{"compound": "InGaAlSb3", "space_group": "P3m1, #156", "system": "Pb replacing In, at a (0001) biaxial strain of +1% (ordered structure's axes), site fraction 1/4", "method": "r2SCAN", "remark": "doubtful: it includes the strain energy of another functional's geometry", "substitution energy [eV]": 1.00}
{"compound": "ordered In0.5Al0.25Ga0.25Sb0.75As0.25", "space_group": "P1, #1", "system": "Hg replacing In (next to 1 As and 3 Sb), site fraction 1/8", "method": "PBEsol", "substitution energy [eV]": 0.68}
{"compound": "Hg3Zn3S4Se2", "space_group": "P3m1", "system": "Br substituting for Se (next to 4 Hg), 1 in 6", "method": "PBEsol", "substitution energy [eV]": -0.03}
{"compound": "Ge3N4", "space_group": "I-43d", "system": "O substituting for N, 1 in 16", "method": "MACE-MPA-0 (machine-learned potential)", "substitution energy [eV]": -1.95}
{"compound": "Ba2SrTi3O9", "space_group": "P4mm, #99", "system": "Ga replacing Ti (site 3 of 3), site fraction 1/6", "method": "MACE-MPA-0 (machine-learned potential)", "substitution energy [eV]": 5.26}
{"compound": "NbSSe", "system": "P replacing Se in a sheet, site fraction 1/12", "method": "PBEsol", "substitution energy [eV]": 1.68}
{"compound": "Si3C", "space_group": "P-4m2, #115", "system": "Co replacing Si (next to 2 C), site fraction 1/24", "method": "r2SCAN", "remark": "doubtful: it includes the strain energy of another functional's geometry", "substitution energy [eV]": -0.45}
{"compound": "Bi2Al4O9", "space_group": "Pbam", "system": "Cd substituting for Bi, 1 in 4", "method": "MACE-MPA-0 (machine-learned potential)", "substitution energy [eV]": 1.86}